Simulation summary

| compound | space group | method | result |
|---|---|---|---|
| CaCo | No. 166 | r2SCAN+rVV10 | largest spin moment within a sphere 1.63 μB |
| Ni8Al2Sn | C2/m | DFT (r2SCAN) | electrons per atom (filled shells, Ni 3d) 8.9; band centre from the Fermi level (filled shells, Ni 3d) -1.90 eV; electrons per atom (filled shells, Al 3p) 2.5; band centre from the Fermi level (filled shells, Al 3p) -4.27 eV; electrons per atom (filled shells, Sn 5s) 1.4; band centre from the Fermi level (filled shells, Sn 5s) -8.82 eV |